Computed values

H4Mn2P2SO9 (P1), middle pair / PBEsol (remark: not the ground state) / lattice parameter a 7.130 angstrom / cell parameter along the b axis 7.564 angstrom / lattice parameter c 8.029 angstrom / shortest S–S distance 3.652 angstrom
CdZn₃S₂Se₂ (#8) / r2SCAN / lattice parameter a 13.27 angstrom / cell parameter along the b axis 3.983 angstrom / lattice parameter c 6.912 angstrom
Pt2S3 (C2/m), P substituting for S (site 3 of 3), 1 in 18 / r²SCAN+D3(BJ) / lattice parameter a 6.190 angstrom / cell parameter along the b axis 3.572 angstrom / lattice parameter c 16.27 angstrom / average nearest-neighbor distance at the 3-coordinate dopant site 2.241 angstrom / change in average atomic volume -0.063 %
Cu₉SbAs₂S₁₂ (#121) / r2SCAN / lattice parameter a 5.296 angstrom / lattice parameter c 31.73 angstrom
ZrIrPdAl (#216), Ti_Zr center, 1 of 8 replaced / r2SCAN / lattice parameter a 6.351 angstrom / average nearest-neighbor distance at the 8-coordinate dopant site 2.651 angstrom / change in average atomic volume -1.206 %
ScZrRuGa (#99) / r2SCAN / lattice parameter a 3.275 angstrom / lattice parameter c 6.628 angstrom / density ρ 7.169 g/cm3 / mean nearest-neighbour (NN) spacing 2.818 angstrom / shortest nearest-neighbor distance 2.797 angstrom
MnFe₂Ni₃ (#129) / PBEsol / lattice parameter a 3.481 angstrom / lattice parameter c 10.61 angstrom / density ρ 8.852 g/cm3 / mean nearest-neighbour (NN) spacing 2.461 angstrom / shortest nearest-neighbor distance 2.461 angstrom
V₃B₂ (#127), Ir_V center (12-fold site), 1 of 18 replaced / r2SCAN / lattice parameter a 5.703 angstrom / lattice parameter c 3.015 angstrom / average nearest-neighbor distance at the 12-coordinate dopant site 2.517 angstrom / change in average atomic volume 0.341 %
Sc3In3Ga2N8 (P2/m), Mg substituting for Ga (site 2 of 2), 1 in 4 / r2SCAN / lattice parameter a 5.491 angstrom / cell parameter along the b axis 6.392 angstrom / lattice parameter c 5.543 angstrom / average nearest-neighbor distance at the 6-coordinate dopant site 2.263 angstrom / change in average atomic volume 0.531 %
Nb2AlSb3 (P-4m2), Si substituting for Sb (8-fold site), 1 in 24 / r2SCAN / lattice parameter a 3.815 angstrom / lattice parameter c 8.361 angstrom / average nearest-neighbor distance at the 8-coordinate dopant site 2.692 angstrom / change in average atomic volume -1.034 %
wolframite-type MgMoO₄ (#13), Sn_Mg center, 1 of 4 replaced / r2SCAN / lattice parameter a 4.721 angstrom / cell parameter along the b axis 5.676 angstrom / lattice parameter c 4.976 angstrom / average nearest-neighbor distance at the 6-coordinate dopant site 2.099 angstrom / change in average atomic volume 2.079 %
Ta₂NbFe₉ (#166) / r2SCAN / lattice parameter a 4.806 angstrom / lattice parameter c 23.64 angstrom
MgAg₂Sn (#123) / r2SCAN / lattice parameter a 4.298 angstrom / lattice parameter c 4.206 angstrom
Mo₂ReSnS₈ (#44) / r²SCAN+rVV10 / lattice parameter a 3.224 angstrom / cell parameter along the b axis 24.47 angstrom / lattice parameter c 5.815 angstrom
YFe₄As₂ (#136), P_As center, 1 of 8 replaced / r2SCAN / lattice parameter a 7.538 angstrom / lattice parameter c 3.708 angstrom / average nearest-neighbor distance at the 6-coordinate dopant site 2.356 angstrom / change in average atomic volume -1.003 %
Ba₂AuAg₃Sn₄ (#21) / r2SCAN / lattice parameter a 6.800 angstrom / cell parameter along the b axis 6.838 angstrom / lattice parameter c 11.49 angstrom
NiAs-type SnCu, Ga_Sn center, 1 of 16 replaced / r2SCAN / lattice parameter a 4.112 angstrom / lattice parameter c 5.026 angstrom / average nearest-neighbor distance at the 6-coordinate dopant site 2.621 angstrom / change in average atomic volume -1.201 %
Hf₄ZnGeC₂ (#187), Sc_Hf center (site 2 of 2), 1 of 16 replaced / r2SCAN / lattice parameter a 3.281 angstrom / lattice parameter c 13.83 angstrom / average nearest-neighbor distance at the 3-coordinate dopant site 2.327 angstrom / change in average atomic volume 0.196 %
wurtzite CdSe (P63mc) / r2SCAN / lattice parameter a 4.343 angstrom / lattice parameter c 7.083 angstrom / density ρ 5.493 g/cm3 / mean nearest-neighbour (NN) spacing 2.657 angstrom / average nearest-neighbor distance around Cd (CN = 4) 2.659 angstrom [experiment: a = 4.3, c = 7.02 Å (hexagonal, single crystal), density 5.74 g/cm³ (300 K)]
HgO (#15), Ag_Hg center, 1 of 18 replaced / r²SCAN+D3(BJ) / lattice parameter a 6.302 angstrom / cell parameter along the b axis 3.505 angstrom / lattice parameter c 6.539 angstrom / average nearest-neighbor distance at the 2-coordinate dopant site 2.106 angstrom / change in average atomic volume -1.927 %
La₈AsSe₄S₃ (#166) / r2SCAN / lattice parameter a 8.512 angstrom / lattice parameter c 21.07 angstrom
Tl2BiAsTe4 (P2/m), Ge substituting for As, 1 in 4 / r2SCAN / lattice parameter a 7.655 angstrom / cell parameter along the b axis 4.425 angstrom / lattice parameter c 8.241 angstrom / average nearest-neighbor distance at the 6-coordinate dopant site 3.042 angstrom / change in average atomic volume -0.870 %
La₂Cu₃Ga₆ (#189) / r2SCAN / lattice parameter a 7.625 angstrom / lattice parameter c 4.143 angstrom / density ρ 7.060 g/cm3 / mean nearest-neighbour (NN) spacing 2.592 angstrom / shortest nearest-neighbor distance 2.424 angstrom
Pt2Si3 (P63/mmc), Re substituting for Si (4-fold site), 1 in 18 / r2SCAN / lattice parameter a 3.889 angstrom / lattice parameter c 12.27 angstrom / average nearest-neighbor distance at the 4-coordinate dopant site 2.533 angstrom / change in average atomic volume 1.023 %